DFT results

[r2SCAN] rhombohedral V2O3, Zr incorporated on the vanadium sublattice, 1 in every 16 substituted: lattice constant a = 5.021 Å, unit-cell parameter c = 14.04 Å, average nearest-neighbor distance at the 6-coordinate dopant site = 2.097 Å, lattice volume change on a per-atom basis = 2.138 %
[PBEsol] Heusler MnCo2Si, Ir incorporated on the Mn sublattice, 1 in every 8 substituted: lattice constant a = 5.583 Å, average nearest-neighbor distance at the 8-coordinate dopant site = 2.463 Å, lattice volume change on a per-atom basis = 1.271 %